Q: What does r2SCAN give for an O atom (bonded to 2 In and 2 Zn; 3.94 Å from the defect) at interstitial H (charge +1; as a hydroxyl; nearest metals Zn at 2.2 Å, Ga at 2.4 Å, In at 2.5 Å, In at 2.8 Å and In at 2.9 Å) in amorphous mixed oxide of indium, gallium and zinc in the atomic proportions 5:1:3 (remark: such values missed their lab check; a learned potential made the glass)?
A: The ¹⁷O quadrupole coupling constant (C_Q) is 3.09 MHz and the asymmetry parameter η of the electric field gradient tensor is 0.55.

Q: What does r2SCAN-D4//rev-vdW-DF2 give for gaseous Al2(NiPr2)2H4 in the saturated vapor over solid Al2(NiPr2)2H4 (molecular crystal, sp. gr. C2/c, Z(primitive) = 2) (remark: the same calculation in rev-vdW-DF2 missed its lab check on differences between like compounds; melting and decomposition are ignored; this method overstates metal-organics' vapor pressures, on average over tenfold; a very soft mode may overstate the entropy and pressure)?
A: The y_i at T_sat(1 Torr) is 1.

Q: What does r2SCAN-D4//ωB97X-D3(BJ) give for gaseous Ni(PF3) (name: (trifluorophosphine)nickel) (remark: not checked against measurements)?
A: The EA_vert is 0.90 eV, the AEA is 1.05 eV and the anion VDE is 1.14 eV.

Task: estimate the rev-vdW-DF2 result for CH3CH(CH3)OH adsorbed on Rh(111) precovered with 9.9 CO per nm² (1.01 nm² cell) (remark: this method missed its lab check on clean surfaces).
Answer: E_ads (negative if bound) -0.73 eV and change in adsorbate binding energy from the clean surface (positive = weakened, negative = strengthened) 0.10 eV

Q: What does optB88-vdW//PBE0-D3(BJ) give for the gas-phase reaction Al(CH3CH(CH2)CH3)2(N(CH3)2) → AlH(CH3CH(CH2)CH3)(N(CH3)2) + CH3C(CH2)CH3 (remark: the same calculation in ωB97M-V missed its lab check on main-group barriers)?
A: The enthalpy barrier at 298 K for one step is 111.9 kJ/mol.

Task: estimate the PBEsol result for N_O in the Ru(0001)/a-Al₂O₃/Ru(0001) stack (site coordinated to 2 Al and 1 Ru, 1.4 Å from the electrode's surface plane at interface 1, 10.5×10¹³ cm⁻²) (remark: one site in one model; the defect moves or rebonds away from this site; only its sign was checked against measurements).
Answer: electron barrier shift (positive for an increase in effective work function) -0.19 eV

Task: estimate the r2SCAN+rVV10 result for InMe3 adsorbed on bare cubic TaN(100), distorted (0.65 intact molecules per nm²) (remark: the thin slab distorts; the surface is metastable, as it has a lower form; at best metastable, as a reacted form is lower in r2SCAN+rVV10).
Answer: shortest C-Ta bond length between adsorbate and surface 2.67 Å, shortest In-N bond length between adsorbate and surface 2.27 Å, shortest H-Ta bond length between adsorbate and surface 2.27 Å and largest Δr(In–C) upon adsorption 0.063 Å

Task: estimate the r2SCAN+rVV10 result for a lone W adatom on W(110) capped with one pseudomorphic Nb monolayer (remark: this method missed its lab check on metal adatoms; functionals disagree on its spin; the added element's arrangement is assumed).
Answer: adsorption energy referenced to the isolated gas-phase atom (negative if bound) -5.464 eV

Task: estimate the harmonic transition-state theory on rev-vdW-DF2 result for the reaction NiCp(NO)* → Ni(NO)* + (Cp)* on Ni/Si-terminated NiSi(111) (remark: this method missed its lab check on barriers; DFT didn't follow the whole path).
Answer: log10 k_fwd (s⁻¹) at 200 °C 0.8, log10 k_fwd (s⁻¹) at 300 °C 2.9, log10 k_fwd (s⁻¹) at 400 °C 4.3, common logarithm of the rate constant of the back reaction in s⁻¹ per site, at 300 °C and unit coverages -1.8 and reactive sticking coefficient at 300 °C (log10) 0.0

Task: estimate the detailed balance with unit sticking on r2SCAN+rVV10//rev-vdW-DF2 result for Al(CH3CH(CH2)CH3)2Cl adsorbed on Al-terminated θ-CuAl2(001) (remark: the same calculation in rev-vdW-DF2 missed its lab check on binding energies).
Answer: log10 of the thermal desorption rate constant k_des in s⁻¹ at 200 °C 1.1, log10 of the thermal desorption rate constant k_des in s⁻¹ at 300 °C 4.1 and log10 of the thermal desorption rate constant k_des in s⁻¹ at 400 °C 6.1

Q: What does ωB97X-D3(BJ) give for the gas-phase silylation NbI5 + SiH4 → Nb(SiH3)I4 + HI?
A: The length of the reacting Nb–I bond in the first reactant is 2.60 Å, the MBO of the reacting Nb–I bond in reactant 1 is 1.27, the Nb partial charge in the first reactant (Hirshfeld scheme) is 0.46 e, the d(H–Si) of the reacting bond in the second reactant is 1.48 Å and the Mayer bond order (MBO) of the reactive H–Si bond in the second reactant is 0.96.

Task: estimate the r2SCAN+rVV10 result for one H2O molecule in amorphous ZrO2 (at one cell's lowest site, centred 2.12 Å from the nearest atom of the undisturbed glass, closest contact H to O 1.31 Å, at rest) (remark: a learned potential made the glass; bonds of the glass change; for the intact gas, which may also react with the glass).
Answer: Bader charge q_mol of the molecule -0.06 e, largest bond distance within the molecule 1.102 Å, greatest distance moved by any atom of the glass 0.53 Å and energy cost of deforming the glass 0.76 eV

Q: What does ωB97M-V//ωB97X-D3(BJ) give for gaseous N2O (name: nitrous oxide) (remark: the ion is at best metastable)?
A: The N 2p character of the excess-electron orbital in the relaxed anion is 65 %, the O 2p character of the excess-electron orbital in the relaxed anion is 18 %, the N 2s character of the excess-electron orbital in the relaxed anion is 9 %, the fraction of the relaxed anion's excess-electron orbital outside the occupied free-atom shells is 9 % and the RMS orbital radius of the additional electron in the relaxed negative ion is 1.5 Å.

Task: estimate the ωB97M-V//ωB97X-D3(BJ) result for electron-impact ion-pair formation from gas-phase ZrF₄(AsH₃) giving ZrF₃(AsH₃)⁺ and F⁻ (remark: not checked against measurements).
Answer: thermodynamic threshold energy at 0 K 9.64 eV

Q: What does HSE06 give for an Ir_Si center in low quartz (SiO₂) (charge 0, spin 3/2, about C1 symmetry, nucleus: O with 2 Si at 1.61 Å, 3.57 Å from the atom with the most spin)?
A: The ¹⁷O isotropic hyperfine coupling constant is -1.74 MHz, the ¹⁷O anisotropic hfi parameter (A∥ − a)/2 is -0.39 MHz, the ¹⁷O NQCC is -5.66 MHz, the η_Q is 0.06, the site spin magnetisation (Voronoi-cell integration) is 0.004 electrons and the l = 0 projected spin population in the atom's PAW sphere is 0.001 electrons.

Task: estimate the r2SCAN result for polar orthorhombic (Pca21) ZrO2 with Al on 6.25% of the cation sites, Gd on 6.25% of the cation sites and compensating vacancies on 3.12% of the O sites (stress-free, one quasi-random Zr28Al2Gd2O62 cell) (remark: not checked against measurements; a more distorted form of the stress-free polar phase is lower).
Answer: cell parameter a 5.304 Å, b-axis lattice parameter 5.086 Å and unit-cell parameter c 5.108 Å